DFT results

According to PBE0-D3(BJ)//ωB97X-D3(BJ), the product complex of the gas-phase reaction MoOCl4 + Si(OSiH3)3 → MoOCl3 + SiCl(OSiH3)3 (doublet; second reactant: a molecular model of an E′ centre, which is a threefold Si with an unpaired electron; surface modeled: silica) (remark: not checked against measurements) has an enthalpy at 298 K relative to the separated reactants of -335.7 kJ/mol. At the r2SCAN with HSE06 band edges level, N in an interstitial position in tetragonal perovskite BTO (dopant-favourable growth limit, μ_N − μ_N(elemental) = -1.03 eV) (remark: the perfect host is probably unstable at 0 K; a lower state may be missing; not checked against measurements) shows a formation energy with Fermi level at valence band top (charge +3) of 0.82 eV, a formation energy with Fermi level at valence band top (charge +2) of 2.04 eV, a formation energy with Fermi level at valence band top (charge +1) of 3.87 eV, a formation energy with Fermi level at valence band top (charge 0) of 5.53 eV, a formation energy with Fermi level at valence band top (charge -1) of 7.87 eV and a formation energy with Fermi level in mid gap of 5.34 eV. According to ωB97M-V//ωB97X-D3(BJ), the gas-phase dissociative ionization e⁻ + CFBrI → CBrI⁺ + F + 2 e⁻ (remark: not checked against measurements) has a thermochemical threshold energy at 0 K of 12.79 eV. At the B2GP-PLYP-D3(BJ)//ωB97X-D3(BJ) level, dissociative electron ionisation of an isolated GaFCl molecule into GaF⁺, atomic chlorine and 2 outgoing electrons (remark: not checked against measurements) shows a thermochemical threshold energy at 0 K of 12.36 eV. According to optB88-vdW//rev-vdW-DF2, Zn(C2H5)_ads + MoO2I2_ads → Zn(C2H5)I_ads + MoO2I_ads over Mo(110) (remark: the same calculation in rev-vdW-DF2 missed its lab check; close to its periodic image, so may depend on the cell's size; no saddle, and the path may rise further; a reactant or product has no intact minimum) has an energy of the proposed path's top above the separately adsorbed reactants of 0.61 eV. At the rev-vdW-DF2 level, the reaction H2* → 2 H* on Si-terminated HfSi(210) (axes b < c < a) (remark: this method missed its lab check) shows an activation barrier from the adsorbed reactant of 0.58 eV and an energy of the transition state relative to the gas-phase reactant of 0.20 eV. According to r2SCAN ΔSCF on r2SCAN+rVV10 geometries, an F atom (bonded to 2 Zr of the surface) of reacted XeF2 (split into Xe (on Zr) and 2 × F (on Zr)) on bare monoclinic ZrO2(-111) (coverage 0.75 per nm²) (remark: not checked against measurements; other products may be lower) has a core-level F 1s binding-energy shift (relative to F bonded to Xe in gaseous XeF2) of -1.45 eV, an initial-state part of the F 1s shift (relative to F bonded to Xe in gaseous XeF2) of -0.29 eV and a final-state (screening) part of the F 1s shift (relative to F bonded to Xe in gaseous XeF2) of -1.16 eV. At the HSE06 (relaxed in HSE06) level, H interstitial in amorphous InGaZnO4 (cooling rate 270 K/ps) (N = 168 atoms, sample 5) (remark: a learned potential made the glass; not checked against measurements; the RPA puts such levels lower in energy) shows a transition level below conduction band (+1/-1, between each charge's most stable site, counting only the hydride at -1) of -0.59 eV and a transition level below conduction band (+1/-1, between each charge's most stable site) of 0.07 eV. According to DFT-HSE06, Ge_Ga in free-standing monolayer GaSe (remark: such values missed their lab check) has a transition level above valence band (+1/0) of 1.84 eV, a transition level below conduction band (+1/0) of 1.00 eV, a transition level relative to the vacuum level (+1/0) of -4.47 eV, a transition level above valence band (0/-1) of 2.22 eV, a transition level below conduction band (0/-1) of 0.63 eV and a transition level relative to the vacuum level (0/-1) of -4.09 eV. According to PBEsol + Landauer transport, Sn substituting for Al at the Σ3 (112)[1-10] symmetric tilt grain boundary in CsCl-type RuAl (solute coverage 1.15 atoms/nm²) (remark: the same calculation in r2SCAN missed its lab check on pure metals' clean boundaries; may not be converged) has a specific resistance added to the clean boundary's of -0.014 fΩ m², a specific resistance of 0.609 fΩ m², a mean electron reflection probability of 45.4 % and a Landauer conductance per area of 0.7461 ×10¹⁵ S/m². At the DFT-PBEsol level, an In dopant on a Be site in alpha-beryllium oxide (in the q = +1 charge state) (remark: from a small supercell, whose images affect the defect strongly) shows a distance from In to O (the 3 nearest O) of 1.96 Å, a stretching force constant between In and O (the 3 nearest O) of 18.8 eV/Å², a distance from In to O (the 4th nearest O) of 1.97 Å and a stretching force constant between In and O (the 4th nearest O) of 17.0 eV/Å². According to DFT-r2SCAN, Ca-doped ZnO (P63mc, 6.25% of Zn sites substituted, 2.6×10²¹ cm⁻³) (periodic neutral impurities, r2SCAN lattice of the undoped host, spin-orbit coupling neglected) (remark: the same calculation in HSE06 missed its lab check) has a calculated change in the band gap on doping (between the host-like band edges) of 0.169 eV. According to optB86b-vdW on r2SCAN geometries, Zr migration by the vacancy mechanism in TiAl3 (I4/mmm) (on Al's site, paired with a vacancy of Al) (remark: the same calculation in r2SCAN missed its lab check; an upper bound) has an activation energy of diffusion at a fixed vacancy concentration of 0.93 eV. At the PBEsol ΔSCF on r2SCAN+rVV10 geometries level, a C atom (bonded to H, 2 C and N; one of 2 alike) of intact adsorbed SiH3(NiPr2) on amorphous Al2O3 surface with F at an areal density of 7.2 atoms/nm² (0.90 nm⁻² coverage) (remark: its lab check passed, but had no case like this; one small patch, and a learned potential made the glass; the surface is metastable, as it has a lower form; a bond of the surface opens) shows a core-level C 1s binding energy (from the vacuum level of the adsorbate-free surface, calibrated to one measured line) of 292.35 eV. At the HSE06 on r2SCAN geometries level, an O atom (neighbours Ga at 1.85 Å (which has 3 O), Ga at 1.90 Å (4 O), Zn at 1.96 Å (4 O); 3.06 Å from the defect) at an O vacancy (charge +1; the missing O was bonded to 1 Ga and 3 Zn; nearest metals Ga at 1.8 Å, Zn at 2.1 Å, Zn at 2.7 Å, Ga at 2.8 Å and Zn at 3.1 Å) in Ga-Zn-O in the amorphous phase (Ga:Zn at. ratio 1:1) (remark: a learned potential made the glass; this form is never the stable one in HSE06) shows a net s spin on the atom (in its PAW sphere) of 0.005 electrons and a net p spin on the atom (in its PAW sphere) of 0.056 electrons. At the HSE06 on r2SCAN+rVV10 geometries level, the 180° domain wall on (110) in polar orthorhombic (Pca21) Hf0.5Zr0.5O2 (with the tetragonal pattern reversed and the polar layers in register, cations ordered in planes that alternate along c) (remark: not checked against measurements) shows a wall energy of 202.2 mJ/m² and a barrier for the whole wall to move one step (with oxygen crossing the cation plane) of 54.4 mJ/m². At the HSE06-D3//r2SCAN+rVV10 level, BCl3 on an a-HfO2 slab with a surface density of 6.7 F per nm² (molecular adsorption, coverage 0.84 nm⁻²) (remark: not checked against measurements; one small patch, and a learned potential made the glass; the surface is metastable, as it has a lower form) shows an adsorption energy (negative if bound) of -1.65 eV. At the ωB97M-V/C-PCM//B3LYP-D4 level, Ge-Si bond breaking by HF2⁻(aq) in SiGe modeled as a GeH(SiH3)(OH)-SiH3 cluster (explicit solvation by 3 extra waters, 1 molar etchant, direct channel, not via an adduct) (remark: this method missed its lab check) shows a Gibbs energy of the reactant complex relative to the separated reactants (25 °C) of 21.3 kJ/mol, a Gibbs energy of the transition state relative to the separated reactants (Ge-F forms, Ge-Si breaks and H transfer, 25 °C) of 142.5 kJ/mol and a Gibbs energy of the product complex relative to the separated reactants (25 °C) of -12.9 kJ/mol. According to HSE06 (partly with r2SCAN force constants) + T-matrix and Boltzmann transport, an Y dopant on a C site in 4H-silicon carbide (off-center Y_C at the k site of the 4H polytype, q = +2, 1 unpaired electron, 1×10²⁰ defects cm⁻³, without phonon-carrier scattering, isotropic average) (remark: the same calculation in r2SCAN missed its lab check on dopants that give free carriers; the defect's scattering is probably a little low; leaves out scattering by the defect's spin or reorientation; from a small supercell, whose images affect the defect strongly) has a lattice thermal conductivity at 300 K (with only the defect's force-constant change) of 172 W/(m K). At the B2GP-PLYP-D3(BJ)//ωB97X-D3(BJ) level, the gas-phase dissociation GaMe(OH)2 → Ga(OH)2 + CH3 (remark: not checked against measurements) shows a bond dissociation energy at 0 K of 3.20 eV. According to DFT-r2SCAN, a Bi dopant on a Zn site in wurtzite zinc oxide (P6_3mc, no. 186) (ground-state structure at each charge state q) (remark: not checked against measurements) has a relaxation volume (charge +1, Fermi level at the valence band top) of 15.2 Å³, a relaxation volume (charge +1, Fermi level at the conduction band bottom) of 16.9 Å³, a slope of the formation energy with tensile biaxial strain in the (001) plane (charge +1, Fermi level at the valence band top) of -153 meV/% and a slope of the formation energy with tensile strain under uniaxial stress along [100] (charge +1, Fermi level at the valence band top) of -40 meV/%. At the harmonic transition-state theory on RPBE//rev-vdW-DF2 level, the reaction cyclo[C(CH2CH3)CH2CH2CHCH]* → EtCpH* + H* on Rh(111) (EtCpH: 1-ethylcyclopentadiene) shows a log10 of the forward rate constant in s⁻¹ (200 °C) of 9.1, a log10 of the forward rate constant in s⁻¹ (300 °C) of 9.8, a log10 of the forward rate constant in s⁻¹ (400 °C) of 10.2 and a log10 of the backward rate constant in s⁻¹ (300 °C, per site at unit coverages) of 6.8. At the DFT (LDA) level, magnesium and tantalum co-doped AlN, rocksalt phase, at 33.3% and 16.7% of the cation sites, respectively (σ = 0, single SQS configuration, Al24Mg16Ta8N48) (remark: not checked against measurements) shows a lattice constant a of 4.181 Å. At the rev-vdW-DF2 level, Ta(NH)Br5/ε-TaN(10-11) (N-terminated surface) (remark: some starts fell apart, so it may be short-lived) shows a net Bader charge on the adsorbate of -1.62 e, a work function change on adsorption (one adsorbate per 1.12 nm²) of 1.15 eV and a highest harmonic wavenumber of the adsorbate of 3272 cm-1.